isolated Ag adatom at a close-packed step edge of Nb(110) / transition-state theory on RPBE with PBEsol's prefactor (remark: the same calculation in r2SCAN+rVV10 missed its lab check on barriers; the slab's magnetism may be an artefact) / hop-over (roll-over) step-descent rate per path at 25 °C: 680000 s⁻¹ / hop-over (roll-over) step-descent rate per path at 100 °C: 1.2e+07 s⁻¹ / hop-over (roll-over) step-descent rate per path at 250 °C: 3.3e+08 s⁻¹ / hop-over (roll-over) step-descent rate per path at 400 °C: 2e+09 s⁻¹
a single Rh adatom at an A step (with a square microfacet) of Hf(0001) / transition-state theory on r²SCAN+rVV10 with PBEsol's prefactor (remark: this method missed its lab check on barriers; the slab's magnetism may be an artefact) / hop-over (roll-over) step-descent rate per path at 25 °C: 0.0016 s⁻¹ / hop-over (roll-over) step-descent rate per path at 100 °C: 1.8 s⁻¹ / hop-over (roll-over) step-descent rate per path at 250 °C: 5600 s⁻¹ / hop-over (roll-over) step-descent rate per path at 400 °C: 480000 s⁻¹
Sn/Ti(0001) (single adatom, B step, triangular microfacet) / transition-state theory on r²SCAN+rVV10 with PBEsol's prefactor (remark: this method missed its lab check on barriers; the adatom is metastable, as it's lower once it enters or rearranges the surface) / hop-over (roll-over) step-descent rate per path at 25 °C: 0.00067 s⁻¹ / hop-over (roll-over) step-descent rate per path at 100 °C: 0.75 s⁻¹ / hop-over (roll-over) step-descent rate per path at 250 °C: 2200 s⁻¹ / hop-over (roll-over) step-descent rate per path at 400 °C: 190000 s⁻¹
lone Pd adatom at a square-microfaceted A step on Os(0001) / transition-state theory on r²SCAN+rVV10 (remark: this method missed its lab check on barriers) / hop-over (roll-over) step-descent rate per path at 25 °C: 1800 s⁻¹ / hop-over (roll-over) step-descent rate per path at 100 °C: 120000 s⁻¹ / hop-over (roll-over) step-descent rate per path at 250 °C: 1.4e+07 s⁻¹ / hop-over (roll-over) step-descent rate per path at 400 °C: 2e+08 s⁻¹
isolated Rh adatom at a close-packed step edge of Ni(100) / transition-state theory on r²SCAN+rVV10 with RPBE's prefactor (remark: this method missed its lab check on barriers) / hop-over (roll-over) step-descent rate per path at 25 °C: 6.7e-14 s⁻¹ / hop-over (roll-over) step-descent rate per path at 100 °C: 9.6e-09 s⁻¹ / hop-over (roll-over) step-descent rate per path at 250 °C: 0.0072 s⁻¹ / hop-over (roll-over) step-descent rate per path at 400 °C: 13 s⁻¹
a single Ag adatom at an A step (with a square microfacet) of Rh(111) / transition-state theory on RPBE with PBEsol's prefactor (remark: the same calculation in r2SCAN+rVV10 missed its lab check on barriers) / hop-over (roll-over) step-descent rate per path at 25 °C: 4.7e+07 s⁻¹ / hop-over (roll-over) step-descent rate per path at 100 °C: 3.7e+08 s⁻¹ / hop-over (roll-over) step-descent rate per path at 250 °C: 3.9e+09 s⁻¹ / hop-over (roll-over) step-descent rate per path at 400 °C: 1.4e+10 s⁻¹
isolated Bi adatom at a close-packed step edge of Al(100) / transition-state theory on r²SCAN+rVV10 (remark: this method missed its lab check on barriers) / hop-over (roll-over) step-descent rate per path at 25 °C: 0.00094 s⁻¹ / hop-over (roll-over) step-descent rate per path at 100 °C: 1.0 s⁻¹ / hop-over (roll-over) step-descent rate per path at 250 °C: 3100 s⁻¹ / hop-over (roll-over) step-descent rate per path at 400 °C: 260000 s⁻¹
Ni/Ru(0001) (single adatom, B step, triangular microfacet) / transition-state theory on PBEsol (remark: the same calculation in r2SCAN+rVV10 missed its lab check on barriers) / hop-over (roll-over) step-descent rate per path at 25 °C: 620 s⁻¹ / hop-over (roll-over) step-descent rate per path at 100 °C: 51000 s⁻¹ / hop-over (roll-over) step-descent rate per path at 250 °C: 7.9e+06 s⁻¹ / hop-over (roll-over) step-descent rate per path at 400 °C: 1.3e+08 s⁻¹
isolated Fe adatom at a close-packed step edge of V(110) / transition-state theory on PBEsol (remark: the same calculation in r2SCAN+rVV10 missed its lab check on barriers; the adatom is metastable, as it's lower once it enters or rearranges the surface; functionals disagree on its spin) / hop-over (roll-over) step-descent rate per path at 25 °C: 3.2e-11 s⁻¹ / hop-over (roll-over) step-descent rate per path at 100 °C: 1.4e-06 s⁻¹ / hop-over (roll-over) step-descent rate per path at 250 °C: 0.28 s⁻¹ / hop-over (roll-over) step-descent rate per path at 400 °C: 250 s⁻¹
lone Cr adatom at a square-microfaceted A step on Cu(111) / transition-state theory on r²SCAN+rVV10 (remark: this method missed its lab check on barriers) / hop-over (roll-over) step-descent rate per path at 25 °C: 180 s⁻¹ / hop-over (roll-over) step-descent rate per path at 100 °C: 19000 s⁻¹ / hop-over (roll-over) step-descent rate per path at 250 °C: 3.6e+06 s⁻¹ / hop-over (roll-over) step-descent rate per path at 400 °C: 6.8e+07 s⁻¹
lone Nb adatom at a square-microfaceted A step on Pt(111) / transition-state theory on r²SCAN+rVV10 with PBEsol's prefactor (remark: this method missed its lab check on barriers; the adatom is metastable, as it's lower once it enters or rearranges the surface; the program warned about an electronic state; the slab's magnetism may be an artefact) / hop-over (roll-over) step-descent rate per path at 25 °C: 6.5e-08 s⁻¹ / hop-over (roll-over) step-descent rate per path at 100 °C: 0.00061 s⁻¹ / hop-over (roll-over) step-descent rate per path at 250 °C: 21 s⁻¹ / hop-over (roll-over) step-descent rate per path at 400 °C: 6700 s⁻¹
Ti/Pd(111) (single adatom, B step, triangular microfacet) / transition-state theory on PBEsol (remark: the same calculation in r2SCAN+rVV10 missed its lab check on barriers; the adatom is metastable, as it's lower once it enters or rearranges the surface; the program warned about an electronic state) / hop-over (roll-over) step-descent rate per path at 25 °C: 8.6e-08 s⁻¹ / hop-over (roll-over) step-descent rate per path at 100 °C: 0.00075 s⁻¹ / hop-over (roll-over) step-descent rate per path at 250 °C: 23 s⁻¹ / hop-over (roll-over) step-descent rate per path at 400 °C: 7100 s⁻¹
Au/Zr(0001) (single adatom, B step, triangular microfacet) / transition-state theory on RPBE with PBEsol's prefactor (remark: the same calculation in r2SCAN+rVV10 missed its lab check on barriers; the program warned about an electronic state; the slab's magnetism may be an artefact) / hop-over (roll-over) step-descent rate per path at 25 °C: 3500 s⁻¹ / hop-over (roll-over) step-descent rate per path at 100 °C: 190000 s⁻¹ / hop-over (roll-over) step-descent rate per path at 250 °C: 1.8e+07 s⁻¹ / hop-over (roll-over) step-descent rate per path at 400 °C: 2.3e+08 s⁻¹